DFT results

Crystal; System; Method; Remark; Core-level Ti 2p3/2 binding-energy shift (relative to the substrate's own line) [eV]
bare anatase TiO2(101); "surface Ti atom (bonded to 5 O, and to O of the adsorbate; 0.8 Å below the adsorbate-free surface's top heavy atom; one of 2 alike) beside intact adsorbed RuO4, coverage 0.86 per nm²"; HSE06 ΔSCF on r2SCAN+rVV10 geometries; "its lab check passed, but had no case like this; less sure for a transition metal in a compound"; -0.16